amorphous SiBCN (hydrogen content 8 at.%, cell composition Si28B24N54C8H10), one triplet O2 molecule, lowest-energy solute site in one amorphous cell, centred 2.52 Å from the nearest atom of the solute-free host, minimum solute–host separation r(O–H) = 2.30 Å | r²SCAN+rVV10 (remark: not checked against measurements; the glass is a bond-switching model; the search can miss sites where the gas takes an electron or reacts) | insertion energy (from the gas phase, negative when bound) -0.31 eV | ZPE term in the dissolution energy 0.02 eV
amorphous-phase Al2SiO5, one He atom, lowest-energy solute site in one amorphous cell, centred 2.55 Å from the nearest atom of the solute-free host, minimum solute–host separation r(He–O) = 2.58 Å | PBE0-D3(BJ) on r²SCAN+rVV10 geometries (remark: not checked against measurements; a learned potential made the glass) | insertion energy (from the gas phase, negative when bound) 0.06 eV
amorphous-phase Si4O5N2, one Ne atom, lowest-energy solute site in one amorphous cell, centred 2.85 Å from the nearest atom of the solute-free host, minimum solute–host separation r(Ne–O) = 2.87 Å | r²SCAN on r²SCAN+rVV10 geometries (remark: not checked against measurements; a learned potential made the glass) | insertion energy (from the gas phase, negative when bound) -0.05 eV
low-k organosilicate glass (SiCOH) with a 1:1 CH3:Si ratio (Si22C22O33H66 supercell), one H2O molecule, lowest-energy solute site in one amorphous cell, centred 2.29 Å from the nearest atom of the solute-free host, minimum solute–host separation r(H–O) = 2.09 Å | PBE0-D3(BJ) on r²SCAN+rVV10 geometries (remark: not checked against measurements; the glass is a bond-switching model) | insertion energy (from the gas phase, negative when bound) -0.41 eV
RuAl (Pm-3m), P at a vacancy trap on the Ru sublattice, P coordinated by 7 Ru and 4 Al, one Al displaced from its site onto the Ru sublattice, vacancy formation energy included, P from PH3 with H2 as by-product, removed Ru referenced to elemental Ru | r²SCAN+rVV10 on rescaled r²SCAN geometries (remark: not checked against measurements) | energy of solution ΔE_sol (ZPE not included) -0.41 eV | solution energy E_sol with r²SCAN ZPE -0.59 eV
Ru (P63/mmc), substitutional copper | PBEsol on r²SCAN geometries (remark: not checked against measurements) | heat of solution of Cu from bulk copper 0.98 eV
interstitial Au in a-Si:H with 10 at.% H, q = -1, midgap Fermi level, mean over the most stable site in each supercell | PBEsol on r²SCAN geometries (remark: not checked against measurements; a learned potential made the glass) | formation energy with μ_Au = E(bulk Au) -0.51 eV | formation energy with μ_Au set to the energy of an isolated Au atom -4.25 eV
interstitial Ru in a-Si:H with 10 at.% H, charge state 0, ground-state site in each structural model, averaged over models | r²SCAN+rVV10 on r²SCAN geometries (remark: not checked against measurements; a learned potential made the glass; the glass settled further in some cells) | formation energy with μ_Ru = E(bulk Ru) -0.79 eV | formation energy with μ_Ru set to the energy of an isolated Ru atom -7.46 eV
copper interstitial in amorphous Y2O3, q = -1, midgap Fermi level, mean over the most stable site in each supercell | r²SCAN+rVV10 on r²SCAN geometries (remark: not checked against measurements; a learned potential made the glass; charge or spin leaves the guest in some cells; the glass settled further in some cells) | formation energy with μ_Cu = E(bulk Cu) 2.58 eV | formation energy with μ_Cu set to the energy of an isolated Cu atom -1.55 eV
single Bi impurity atom in fluorosilicate glass (FSG) (SiOF) with 7% F, q = +3, midgap Fermi level, mean over the most stable site in each supercell | DD-PBE0 on r²SCAN geometries (remark: not checked against measurements; the glass is a bond-switching model) | formation energy with μ_Bi set to the energy of an isolated Bi atom 4.15 eV
NbC (Fm-3m), Mo on Nb's site, rich limits set by the pure elements or spontaneous vacancies, ignoring other compounds | r²SCAN (remark: not checked against measurements) | Mo impurity formation energy in the Nb-rich limit, referenced to bulk Mo 0.26 eV | Mo impurity formation energy in the C-rich limit, referenced to bulk Mo 0.20 eV
copper interstitial in amorphous Si3N4, q = -1, midgap Fermi level, mean over the most stable site in each supercell | PBEsol on r²SCAN geometries (remark: not checked against measurements; a learned potential made the glass; the guest binds to a flaw of the glass in some cells) | formation energy with μ_Cu = E(bulk Cu) 1.55 eV | formation energy with μ_Cu set to the energy of an isolated Cu atom -2.53 eV
densified amorphous SiO2, one Ne atom, at one cell's lowest site, centred 3.02 Å from the nearest atom of the undisturbed glass, closest contacts Ne to O 3.03 Å and Ne to O 3.05 Å | r²SCAN+rVV10 (remark: not checked against measurements; the glass is a bond-switching model) | insertion energy (from the gas phase, negative when bound) -0.18 eV | ZPE term in the dissolution energy 0.01 eV
surplus Cu atom in BPSG with three B and two P atoms per 14 Si atoms, q = +2, midgap Fermi level, mean over the most stable site in each supercell | r²SCAN (remark: not checked against measurements; the glass is a bond-switching model) | formation energy with μ_Cu = E(bulk Cu) 3.93 eV | formation energy with μ_Cu set to the energy of an isolated Cu atom 0.03 eV
H-free amorphous silicon oxycarbide with 9 at.% C (Si42C10O64 model), one Ne atom, lowest-energy solute site in one amorphous cell, centred 3.09 Å from the nearest atom of the solute-free host, minimum solute–host separation r(Ne–O) = 3.10 Å | r²SCAN on r²SCAN+rVV10 geometries (remark: not checked against measurements; the glass is a bond-switching model) | insertion energy (from the gas phase, negative when bound) -0.06 eV
W2C (P-31m), Ag on W's site, rich limits set by the pure elements or spontaneous vacancies, ignoring other compounds | r²SCAN (remark: not checked against measurements) | Ag impurity formation energy in the W-rich limit, referenced to bulk Ag 2.43 eV | Ag impurity formation energy in the C-rich limit, referenced to bulk Ag 2.39 eV